Calculated properties

Al(111) + 4.8 S/nm² (adsorbed on the bare surface), reaction S(g) → S(surface), 0.83 nm² slab cell; RPBE//r2SCAN+rVV10 (remark: r2SCAN+rVV10 missed its lab check); cumulative average reaction energy up to this coverage, starting from zero -4.42 eV
initially bare Cu(111), after adsorbing 18.2 Cl per nm², reaction Cl(g) → Cl(surface), 0.66 nm² cell; rev-vdW-DF2//r2SCAN+rVV10 (remark: r2SCAN+rVV10 missed its lab check; a rebuilt layer, which a real surface needn't reach; r2SCAN+rVV10's magnetism here may be an artefact); cumulative average reaction energy up to this coverage, starting from zero -2.72 eV
initially bare wurtzite ZnO (10-10) (3.0 nm⁻² O → S), reaction O(surface) + 1/2 S2(g) → S(surface) + 1/2 O2(g), 1.34 nm² slab cell; rev-vdW-DF2//r2SCAN+rVV10 (remark: not checked against measurements); cumulative average reaction energy up to this coverage, starting from zero 0.52 eV
Si(100)-(2×1), with one H on each dimer atom, after adsorbing 5.1 HF per nm², reaction HF(g) → HF(surface, split or whole), 1.18 nm² cell; RPBE//r2SCAN+rVV10 (remark: r2SCAN+rVV10 missed its lab check on metals; a rebuilt layer, which a real surface needn't reach); cumulative average reaction energy up to this coverage, starting from zero -1.01 eV; interval-averaged reaction energy (coverage from 3.4/nm² to the current coverage) -1.22 eV
Cl-substituted a-HfO2, 0.8 of the initial 6.7 OH per nm² exchanged for Cl, reaction OH(surface) + HCl(g) → Cl(surface) + H2O(g), 1.20 nm² slab cell; r2SCAN+rVV10 (remark: not checked against measurements; one patch of a glass that a learned potential made); cumulative average reaction energy up to this coverage, starting from zero -0.69 eV
AlN(10-10), with one NH2 on each top Al and one H on each top N, after replacing 6.5 NH2 per nm² by F, reaction NH2(surface) + 1/2 F2(g) → F(surface) + 1/2 N2(g) + H2(g), 0.93 nm² slab cell; r2SCAN+rVV10 (remark: not checked against measurements); cumulative average reaction energy up to this coverage, starting from zero -3.06 eV
restructured surface of fluorine-containing amorphous Al2O3 following uptake of 7.2 HF per nm², reaction HF(g) → HF(surface, split or whole), 1.11 nm² slab cell; RPBE//r2SCAN+rVV10 (remark: not checked against measurements; a rebuilt layer, which a real surface needn't reach; one patch of a glass that a learned potential made); cumulative average reaction energy up to this coverage, starting from zero -0.78 eV; interval-averaged reaction energy (coverage from 5.4/nm² to the current coverage) -0.83 eV
Br-adsorbed Ge(100) (θ = 1.6 Br/nm², clean starting surface: p(2×2), buckled dimers), reaction 1/2 Br2(g) → Br(surface), 1.28 nm² slab cell; HSE06//r2SCAN+rVV10 (remark: r2SCAN+rVV10 missed its lab check on metals); cumulative average reaction energy up to this coverage, starting from zero -1.84 eV
MgO(111) (fluorinated, initial bridging F: 13.1 nm⁻², O replaced: 1.1 nm⁻², 2 F added per O removed), reaction O(surface) + 2 HF(g) → 2 F(surface) + H2O(g), 0.92 nm² slab cell; HSE06//r2SCAN+rVV10 (remark: not checked against measurements; a rebuilt layer, which a real surface needn't reach); cumulative average reaction energy up to this coverage, starting from zero -0.17 eV
rearranged form of amorphous Si3N4 with NH2 and NH, after adsorbing 3.4 HF per nm², reaction HF(g) → HF(surface, split or whole), 1.16 nm² cell; rev-vdW-DF2//r2SCAN+rVV10 (remark: not checked against measurements; a rebuilt layer, which a real surface needn't reach; its edge-sharing tetrahedra may be unusually reactive; one patch of a glass that a learned potential made); cumulative average reaction energy up to this coverage, starting from zero -2.00 eV; interval-averaged reaction energy (coverage from 1.7/nm² to the current coverage) -1.41 eV
2×1-reconstructed Si0.5Ge0.5(100) surface, one H on each dimer atom, after it has adsorbed 0.8 HCl per nm², reaction HCl(g) → HCl(surface, split or whole), 1.23 nm² slab cell; HSE06//r2SCAN+rVV10 (remark: r2SCAN+rVV10 missed its lab check on metals; a rebuilt layer, which a real surface needn't reach; one random arrangement of the alloy); cumulative average reaction energy up to this coverage, starting from zero -0.70 eV
initially bare m-ZrO2(-111) at an oxygen replacement density of 3.0 nm⁻², with 2 F taking the place of each O, reaction O(surface) + F2(g) → 2 F(surface) + 1/2 O2(g), 1.33 nm² slab cell; HSE06//r2SCAN+rVV10 (remark: not checked against measurements); cumulative average reaction energy up to this coverage, starting from zero -5.25 eV
rearranged form of fluorinated rutile TiO2(110), with terminal F and bridging F, after replacing 1.7 O per nm² by 2 F each, reaction O(surface) + F2(g) → 2 F(surface) + 1/2 O2(g), 1.15 nm² slab cell; rev-vdW-DF2//r2SCAN+rVV10 (remark: not checked against measurements; a rebuilt layer, which a real surface needn't reach; sensitive to the slab's thickness); cumulative average reaction energy up to this coverage, starting from zero -3.95 eV
Ru(0001) + 7.9 F/nm² (adsorbed on the bare surface), reaction HF(g) → F(surface) + 1/2 H2(g), 0.76 nm² slab cell; rev-vdW-DF2//r2SCAN+rVV10 (remark: r2SCAN+rVV10 missed its lab check); cumulative average reaction energy up to this coverage, starting from zero -0.32 eV
SiO2(0001) α-quartz slab, initially clean with siloxane termination, following replacement of oxygen by chlorine (2.8 O nm⁻², 2 Cl for each), reaction O(surface) + 2 HCl(g) → 2 Cl(surface) + H2O(g), 1.44 nm² slab cell; rev-vdW-DF2//r2SCAN+rVV10 (remark: not checked against measurements; a rebuilt layer, which a real surface needn't reach); cumulative average reaction energy up to this coverage, starting from zero 0.14 eV; interval-averaged reaction energy (coverage from 1.4/nm² to the current coverage) 0.14 eV
slab of GaN(0001) passivated with OH on ¾ of its uppermost Ga atoms and H2O on the remaining ¼, at an added HCl coverage of 7.6 per nm², reaction HCl(g) → HCl(surface, split or whole), 1.05 nm² slab cell; RPBE//r2SCAN+rVV10 (remark: not checked against measurements; a rebuilt layer, which a real surface needn't reach; the polar slab has an unscreened field; the starting surface has a lower form); cumulative average reaction energy up to this coverage, starting from zero -0.63 eV; interval-averaged reaction energy (coverage from 5.7/nm² to the current coverage) 0.07 eV